Compound	Space group	System	Theory	Remark	Isotropic ¹⁷⁷Hf hyperfine coupling a [MHz]	Axial ¹⁷⁷Hf hyperfine coupling b (A∥ = a + 2b) [MHz]
monoclinic HfO2	P21/c	Lu on Hf's site next to interstitial Cu, charge -1, spin 1/2, about C1 symmetry, nucleus: Hf with 7 O at 2.08 to 2.30 Å and 1 Cu at 2.59 Å, 2.59 Å from the atom with the most spin	HSE06	hardly checked against measurements for such a metal; this charge is never the stable one; the orbital term is left out, and may be large; the isotropic part lacks core polarization	32.2	8.56